Computed values

rVV10 gives the neutral point defect Zr_Nb in monoclinic ZrNbTe4 (space group C2/m, No. 12) (36-atom supercell) a density of electronic states g(E) within roughly 0.4 eV on either side of the Fermi level of 0.569 states/eV per atom.
When undoped InS (β, orthorhombic, Pnnm) is measured, the band gap is 2.07 eV (indirect). HSE predicts that Y substituting for In in InS (space group Pnnm) (1 in 16) has a calculated maximum gap around the Fermi energy of 1.632 eV and a calculated gap between the highest occupied and lowest unoccupied levels of 1.632 eV.
mBEEF gives a neutral In-on-Bi antisite in Au4InBiSb2 (space group I4/mmm) (32-atom cell) a density of electronic states g(E) within roughly 0.4 eV on either side of the Fermi level of 0.450 states/eV per atom.
MS1 predicts that an orthorhombic CaCuBi(010) slab (space group Pnma, No. 62) (film thickness 11.5 Å) has an EA of 3.30 eV.
PET-MAD-S 1.6 (machine-learned potential) gives Hf substituting for Sc in ScCuIn (space group P63/mmc) (1 in 12) an energy of substitution of 0.48 eV.
HSE06+D3(BJ) predicts that vanadium at the hafnium position in triclinic HfAt4 (space group P-1, No. 2) (site fraction 1/6) (remark: doubtful) has a calculated maximum gap around the Fermi energy of 0.996 eV.
PBEsol+D3(BJ) gives CdHgZn2Te3Se (space group Pm) (remark: doubtful: it includes the strain energy of another functional's geometry) a CdHgZn2Te4–CdHgZn2Se4 mixing energy (Pm endmembers as reference) of -3.479 meV/atom.
r²SCAN predicts that the point defect W_Mo (8-fold site) in tetragonal TaMo4 (space group I4/mmm, No. 139) (site fraction 1/20) has an energy of substitution of -0.02 eV.